FePO4 in P63mc was studied in r²SCAN+U, where its formation energy equals -2.14 eV per atom. When FePO4 (phase not stated) is measured, the formation enthalpy is -299.6 kcal/mol (298 K).
NbSeBr in R3m was studied in r2SCAN meta-GGA, where its formation energy equals -1.10 eV per atom.
Within r2SCAN meta-GGA, Mn4AuGeC2 in P-6m2 is found to have a formation energy of -0.07 eV per atom.
Rb5AuCl4 in I4/mmm was studied in r²SCAN+rVV10, where its formation energy equals -1.84 eV per atom.
Within r²SCAN+rVV10, RbCeTiSe4 in P21/m is found to have a formation energy of -1.68 eV per atom.
Y3CuZn in Cmcm was studied in r2SCAN meta-GGA, where its formation energy equals -0.22 eV per atom.
Am2(C2O4)3·6H2O in P-1 was studied in r²SCAN+rVV10, where its formation energy equals -1.46 eV per atom.
Ba3Ta2O7 in Cmmm was studied in r²SCAN+rVV10, where its formation energy equals -3.11 eV per atom.
Within r2SCAN meta-GGA, K3PbIrO6 in R-3c is found to have a formation energy of -1.35 eV per atom.
Mg2In3Bi in P-1 was studied in r2SCAN meta-GGA, where its formation energy equals -0.10 eV per atom.
Ag5Ga2Sn in Immm was studied in r2SCAN meta-GGA, where its formation energy equals 0.07 eV per atom.
Within r2SCAN meta-GGA, V2ZnGa in P4/mmm is found to have a formation energy of -0.28 eV per atom.
Within r²SCAN+U+rVV10, MnBr2Cl2 in C2/c is found to have a formation energy of -0.83 eV per atom.
EuGaSn in P63/mmc was studied in r2SCAN meta-GGA, where its formation energy equals -0.67 eV per atom.
Within r²SCAN+rVV10, C12H12Cl4N2O2Pu in P-1 is found to have a formation energy of -0.48 eV per atom.
Y2MnIr4Ge3 in P-4m2 was studied in r2SCAN meta-GGA, where its formation energy equals -0.82 eV per atom.
Within r2SCAN meta-GGA, UFeAs in C2/m is found to have a formation energy of -0.60 eV per atom.
Within r2SCAN meta-GGA, CrMn2Pt9 in P4/mmm is found to have a formation energy of -0.45 eV per atom.
V12ZnAl3 in Pmmm was studied in r2SCAN meta-GGA, where its formation energy equals -0.13 eV per atom.
Within r2SCAN meta-GGA, Sr2TiGeO6 in Fm-3m is found to have a formation energy of -2.98 eV per atom.
LaMg3Bi3 in R-3 was studied in r²SCAN+rVV10, where its formation energy equals -0.60 eV per atom.
Ca2Pt6BP in Pmmn was studied in r2SCAN meta-GGA, where its formation energy equals -0.84 eV per atom.
HfNb5Mo4 in P4/mmm was studied in r2SCAN meta-GGA, where its formation energy equals -0.08 eV per atom.
NaIn(AsO4)F in C2/c was studied in r2SCAN meta-GGA, where its formation energy equals -1.97 eV per atom.
Rb3NaV2Cl9 in C2/m was studied in r²SCAN+U+rVV10, where its formation energy equals -1.93 eV per atom.
Within r²SCAN+U+rVV10, K2LiTiBr6 in P21/c is found to have a formation energy of -1.73 eV per atom.
LaCrOSe2 in C2/m was studied in r2SCAN meta-GGA, where its formation energy equals -2.16 eV per atom.
Ti2TaZnC in P4/mmm was studied in r2SCAN meta-GGA, where its formation energy equals -0.43 eV per atom.
Within r²SCAN+rVV10, Y2AsI2 in P-3m1 is found to have a formation energy of -1.73 eV per atom.
Within r2SCAN meta-GGA, BaInF5 in P212121 is found to have a formation energy of -3.42 eV per atom.
NbCoB4 in P6/mmm was studied in r2SCAN meta-GGA, where its formation energy equals -0.38 eV per atom.
GaCrRuO6 in P42nm was studied in r²SCAN+U, where its formation energy equals -1.72 eV per atom.